First-principles data

According to DFT (r2SCAN), monoclinic Ba-Ag-Au compound Ba7AgAu4 in Cm has a states at the Fermi level of 0.68 per eV per atom.
At the DFT (r2SCAN) level, tetragonal La-Pd-Sn compound La3Pd12Sn in P4/mmm shows a states at the Fermi level of 0.23 per eV per atom.